{"formula": "gas-phase dissociative ionization e⁻ + InMe2(NEtMe) → InMe(NEtMe)⁺ + CH3 + 2 e⁻", "xc": "CCSD(T)//ωB97X-D3(BJ)", "remark": "not checked against measurements", "reaction threshold energy from thermochemistry at 0 K [eV]": 8.65}
{"formula": "gas-phase dissociative electron attachment e⁻ + WO2(OMe)2 → WO(OMe)2 + O⁻", "xc": "CCSD(T)//ωB97X-D3(BJ)", "remark": "not checked against measurements", "reaction threshold energy from thermochemistry at 0 K [eV]": 5.50}
{"formula": "gas-phase dissociative electron attachment e⁻ + CrO2H(NMe2) → CrO2H⁻ + NMe2", "xc": "CCSD(T)//ωB97X-D3(BJ)", "remark": "not checked against measurements; some of this molecule's thresholds have a large triples correction", "reaction threshold energy from thermochemistry at 0 K [eV]": 0.90}
{"formula": "gas-phase dissociative ionization e⁻ + Co(CO)2(NO)(SMe2) → Co(CO)(NO)(SMe2)⁺ + CO + 2 e⁻", "xc": "PBE0-D3(BJ)//ωB97X-D3(BJ)", "remark": "not checked against measurements", "reaction threshold energy from thermochemistry at 0 K [eV]": 7.96}
{"formula": "the gas-phase dissociative ionization e⁻ + LaH(OiPr)2 → La(OiPr)2⁺ + H + 2 e⁻", "xc": "B2GP-PLYP-D3(BJ)//ωB97X-D3(BJ)", "remark": "not checked against measurements", "reaction threshold energy from thermochemistry at 0 K [eV]": 7.36}
{"formula": "gas-phase dissociative ionization e⁻ + W(vtms)(CO)4 → W(vtms)(CO)3⁺ + CO + 2 e⁻", "case": "vtms: vinyltrimethylsilane", "xc": "ωB97M-V//ωB97X-D3(BJ)", "remark": "not checked against measurements; far from the other functionals", "reaction threshold energy from thermochemistry at 0 K [eV]": 8.30}
{"formula": "gas-phase dissociative ionization e⁻ + Ti(vinyl)(NMe2)3 → Ti(vinyl)(NMe2)2 + NMe2⁺ (rearranged) + 2 e⁻", "xc": "r²SCAN-D4//ωB97X-D3(BJ)", "remark": "not checked against measurements", "reaction threshold energy from thermochemistry at 0 K [eV]": 9.35}
{"formula": "gas-phase dissociative electron attachment e⁻ + P(OH)(OiPr)2 → P(OiPr)2 + OH⁻", "xc": "r²SCAN-D4//ωB97X-D3(BJ)", "remark": "not checked against measurements", "reaction threshold energy from thermochemistry at 0 K [eV]": 2.65}
{"formula": "gas-phase dissociative electron attachment e⁻ + Ru(acac)2(cod) → Ru(acac)(cod) + acac⁻", "case": "acac: acetylacetonato, cod: 1,5-cyclooctadiene", "xc": "PBE0-D3(BJ)//ωB97X-D3(BJ)", "remark": "not checked against measurements", "reaction threshold energy from thermochemistry at 0 K [eV]": 0.06}
{"formula": "gas-phase ion-pair formation e⁻ + Co(CO)2(NO)(PMe3) → Co(CO)2(PMe3)⁺ + NO⁻ + e⁻", "xc": "ωB97M-V//ωB97X-D3(BJ)", "remark": "not checked against measurements; far from the other functionals; spin-contaminated", "reaction threshold energy from thermochemistry at 0 K [eV]": 7.42}
{"formula": "gas-phase dissociative ionization e⁻ + TaCl3(OiPr)2 → TaCl2(OiPr)2⁺ + Cl + 2 e⁻", "xc": "ωB97M-V//ωB97X-D3(BJ)", "remark": "not checked against measurements", "reaction threshold energy from thermochemistry at 0 K [eV]": 9.71}
{"formula": "F⁻ + BF2·THF channel in gas-phase DEA to the adduct BF3·THF", "case": "thf: tetrahydrofuran", "xc": "CCSD(T)//ωB97X-D3(BJ)", "remark": "not checked against measurements", "reaction threshold energy from thermochemistry at 0 K [eV]": 4.14}
{"formula": "gas-phase dissociative ionization e⁻ + TaMeCl4 → TaCl4⁺ + CH3 + 2 e⁻", "xc": "CCSD(T)//ωB97X-D3(BJ)", "remark": "not checked against measurements", "reaction threshold energy from thermochemistry at 0 K [eV]": 9.47}
{"formula": "gas-phase ion-pair formation e⁻ + SbH(iPr)2 → Sb(iPr)2⁺ + H⁻ + e⁻", "xc": "r²SCAN-D4//ωB97X-D3(BJ)", "remark": "not checked against measurements", "reaction threshold energy from thermochemistry at 0 K [eV]": 9.17}
{"formula": "gas-phase ion-pair formation e⁻ + Sc(allyl)3 → Sc(allyl)2⁺ + allyl⁻ + e⁻", "xc": "B2GP-PLYP-D3(BJ)//ωB97X-D3(BJ)", "remark": "not checked against measurements", "reaction threshold energy from thermochemistry at 0 K [eV]": 7.87}
{"formula": "gas-phase dissociative electron attachment e⁻ + Mo(MeCp)(CO) → Mo(MeCp)⁻ + CO", "xc": "CCSD(T)//ωB97X-D3(BJ)", "remark": "not checked against measurements; some of this molecule's thresholds have a large triples correction; a ground state's spin is unsure", "reaction threshold energy from thermochemistry at 0 K [eV]": 1.26}